Simulation summary

DFT-r2SCAN predicts that Mg replacing Si at the (112)[1-10] STGB in C11b WSi2 (most stable site, one solute atom per 0.82 nm²) has a shortest Mg-Si distance from the solute of 2.49 Å, a shortest Mg-W distance from the solute of 2.71 Å, a Bader charge of the Mg solute of 1.59 e and a Voronoi volume of the Mg solute of 16.9 Å³.